Calculated properties

tetragonal CMgTiZr2 in P4/mmm, #123; r²SCAN; absorptive part ε2 of the interband dielectric function averaged from 800 to 2500 nm: 24
hexagonal Hf3Sc in P63/mmc, #194; r²SCAN; absorptive part ε2 of the interband dielectric function averaged from 800 to 2500 nm: 32
YbHgPb in P63/mmc; r²SCAN; absorptive part ε2 of the interband dielectric function averaged from 800 to 2500 nm: 44
hexagonal CrGe3Pr in P63/mmc, #194; r²SCAN; absorptive part ε2 of the interband dielectric function averaged from 800 to 2500 nm: 26
tetragonal AgHfIn2 in P4/mmm, #123; r²SCAN; absorptive part ε2 of the interband dielectric function averaged from 800 to 2500 nm: 25
tetragonal HLiPd in P4/mmm, #123; r²SCAN; absorptive part ε2 of the interband dielectric function averaged from 800 to 2500 nm: 0.20
Y2Zn4GaAl3 in P-4m2; r²SCAN; absorptive part ε2 of the interband dielectric function averaged from 800 to 2500 nm: 25
Y4InN2S in P-6m2; r²SCAN; absorptive part ε2 of the interband dielectric function averaged from 800 to 2500 nm: 13
tetragonal AuHfIn in I4/mmm, #139; r²SCAN; absorptive part ε2 of the interband dielectric function averaged from 800 to 2500 nm: 15
orthorhombic GePd6Pt in Cmmm, #65; r²SCAN; absorptive part ε2 of the interband dielectric function averaged from 800 to 2500 nm: 58
Ti2AuGa in P4/mmm; r²SCAN; absorptive part ε2 of the interband dielectric function averaged from 800 to 2500 nm: 31
tetragonal AlGeTi in P4/nmm, #129; r²SCAN; absorptive part ε2 of the interband dielectric function averaged from 800 to 2500 nm: 16
TiMo2AlC2 in P63/mmc; r²SCAN; absorptive part ε2 of the interband dielectric function averaged from 800 to 2500 nm: 29
SrRu2IrGa4 in R-3m; r²SCAN; absorptive part ε2 of the interband dielectric function averaged from 800 to 2500 nm: 27
Y2NiP2 in P63/mmc; r²SCAN; absorptive part ε2 of the interband dielectric function averaged from 800 to 2500 nm: 12
La3SnO in C2/m; r2SCAN+rVV10; absorptive part ε2 of the interband dielectric function averaged from 800 to 2500 nm: 26
monoclinic HfNiSi2Ta in C2/m, #12; r²SCAN; absorptive part ε2 of the interband dielectric function averaged from 800 to 2500 nm: 28
hexagonal AsP2SbZr4 in P-6m2, #187; r²SCAN; absorptive part ε2 of the interband dielectric function averaged from 800 to 2500 nm: 35
tetragonal GaTiZr in P4/nmm, #129; r²SCAN; absorptive part ε2 of the interband dielectric function averaged from 800 to 2500 nm: 27
rhombohedral Ta6V7 in R-3m, #166; r²SCAN; absorptive part ε2 of the interband dielectric function averaged from 800 to 2500 nm: 52
Rh2PdPt3 in P4/mmm; r²SCAN; absorptive part ε2 of the interband dielectric function averaged from 800 to 2500 nm: 85
orthorhombic LaPdSn3 in Cmmm, #65; r²SCAN; absorptive part ε2 of the interband dielectric function averaged from 800 to 2500 nm: 28
tetragonal Ir5NbW4 in P4/mmm, #123; r²SCAN; absorptive part ε2 of the interband dielectric function averaged from 800 to 2500 nm: 21
orthorhombic PtSe5Ta in Cmcm, #63; r2SCAN+rVV10; absorptive part ε2 of the interband dielectric function averaged from 800 to 2500 nm: 17